Calculated properties

Ca3La2Sb3As [P6_3/mcm, hexagonal] by r2SCAN meta-GGA -> formation enthalpy -1.31 eV per atom